compound	symmetry	case	functional	remark	result
ZrTaV2Ge2	P4mm	Ti-for-Zr substitution, 1 in 4	DFT-r2SCAN	-	electronic DOS in a window of about ±0.4 eV centered on the Fermi energy 0.454 states/eV per atom
Al2C	P63/mmc	-	r2SCAN+SOC	-	electronic DOS in a window of about ±0.4 eV centered on the Fermi energy 0.043 states/eV per atom
Zr4C2SiSn	P-6m2	-	DFT-r2SCAN	-	electronic DOS in a window of about ±0.4 eV centered on the Fermi energy 0.355 states/eV per atom
Ir2Co5	R-3m	Rh-for-Co substitution (site 2 of 3), 5% Rh	vdW-DF-cx	-	electronic DOS in a window of about ±0.4 eV centered on the Fermi energy 1.340 states/eV per atom; spin polarisation in the vicinity of the Fermi level -26.48 %; total magnetization of the cell 31.8 Bohr magnetons; maximum atom-resolved spin moment 1.654 Bohr magnetons
Hf2NbMn8Al	P3m1	-	BEEF-vdW	-	electronic DOS in a window of about ±0.4 eV centered on the Fermi energy 1.224 states/eV per atom; spin polarisation in the vicinity of the Fermi level 5.22 %; maximum atom-resolved spin moment 0.936 Bohr magnetons
Pd3Ge	I4/mcm	Cu substituting for Pd (13-fold site), 1 in 24	DFT-PBEsol	-	electronic DOS in a window of about ±0.4 eV centered on the Fermi energy 0.289 states/eV per atom
MgY3Ni8	Cm	neutral vacancy on the Y sublattice (next to 12 Ni and 4 Y), 36-atom cell	DFT-PBEsol	doubtful: it relaxed to a cell whose proportions differ from the given one's by over 8%	electronic DOS in a window of about ±0.4 eV centered on the Fermi energy 0.872 states/eV per atom
SrAu6Ga4	P-6m2	neutral vacancy on the Au sublattice (4-fold site), 33-atom cell	DFT-r2SCAN	-	electronic DOS in a window of about ±0.4 eV centered on the Fermi energy 0.334 states/eV per atom